DFT results

Formula; System; Functional; Remark; Initial-state ΔBE(O 1s) vs. the O mean in the defect-free film [eV]; Change in the atom's initial-state O 1s binding energy on introducing the defect [eV]
amorphous InGaZnO4; "O atom (bonded to 1 In and 3 Zn; 3.30 Å from the defect) at an O vacancy holding one H (charge +1; as H on metal; the missing O was bonded to 1 In and 3 Zn; nearest metals Zn at 1.9 Å, Zn at 2.0 Å, In at 2.0 Å, Zn at 2.8 Å and Zn at 3.3 Å)"; DFT-r2SCAN; "not checked against measurements; a learned potential made the glass; includes a lasting rearrangement of the glass; without the cell's charged background, about 0.2 eV higher per unit of positive charge; with the core hole its sign may differ"; 0.19; 0.08